Calculated properties

4H-SiC, Cl on the C site, 4H polytype, charge +2, spin 1/2, on the hexagonal site of C, about Cs symmetry, nucleus: C with 4 Si at 1.88 to 1.89 Å, 4.38 Å from the atom with the most spin, mean of 3 alike by HSE06 → isotropic HFCC for ¹³C 23.2 MHz, dipolar ¹³C hyperfine coupling constant T (A∥ = a_iso + 2T) 1.25 MHz, Voronoi atomic spin population ρ 0.014 electrons, integrated s spin density inside the atomic PAW sphere 0.003 electrons, PAW-sphere p spin population of the atom 0.006 electrons